Calculated properties

We ran DFT (r2SCAN) on GaAlPSb in P3m1 and found that its enthalpy of formation is -0.4 eV per atom.
In the lab, GaN (P63mc) shows a formation enthalpy of -37.7 kcal/mol, or -0.817 eV/atom (N2 equilibrium pressure). We ran PET-MAD-S 1.6+D3(BJ) (machine-learned potential) on zinc-blende GaN in F-43m and found that its enthalpy of formation is -0.7 eV per atom.